First-principles data

α-Ga2O3 (space group R-3c), Y on Ga's site, neutral by PBEsol -> Y-O bond length (3 nearest O atoms) 2.11 angstrom, Y–O stretching force constant for the 3 nearest O neighbors 10.9 eV/Å², yttrium–oxygen separation for the 4th to 6th closest neighbouring oxygen atoms 2.29 angstrom, k$_{stretch}$(Y–O) for the 4th–6th nearest O 3.5 eV/Å²
m-hafnium oxide, yttrium replacing hafnium, defect charge of -1 by PBEsol -> 4th shortest Y–O interatomic distance 2.26 angstrom, spring constant along the line from yttrium to the 4th closest oxygen atom 3.3 eV/Å², 5th shortest Y–O interatomic distance 2.28 angstrom, spring constant along the line from yttrium to the 5th closest oxygen atom 3.1 eV/Å², 6th shortest Y–O interatomic distance 2.30 angstrom, spring constant along the line from yttrium to the 6th closest oxygen atom 2.1 eV/Å²
rutile tin dioxide, yttrium replacing tin, defect charge of -1 by PBEsol -> Y-O bond length (2 nearest O atoms) 2.18 angstrom, Y–O stretching force constant for the 2 nearest O neighbors 6.3 eV/Å², Y–O distance (3rd to 6th nearest O atoms) 2.20 angstrom, spring constant for stretching between yttrium and the 3rd to 6th closest oxygen atoms 5.7 eV/Å²
bixbyite indium oxide (space group Ia$\bar{3}$, No. 206), yttrium replacing indium, C2 site of the In sublattice, no net charge by r2SCAN -> Y-O bond length (2 nearest O atoms) 2.20 angstrom, Y–O stretching force constant for the 2 nearest O neighbors 6.0 eV/Å², Y–O distance (3rd to 4th nearest O atoms) 2.25 angstrom, spring constant for stretching between yttrium and the 3rd to 4th closest oxygen atoms 4.7 eV/Å², yttrium–oxygen separation for the 5th to 6th closest neighbouring oxygen atoms 2.30 angstrom, k$_{stretch}$(Y–O) for the 5th–6th nearest O 3.4 eV/Å²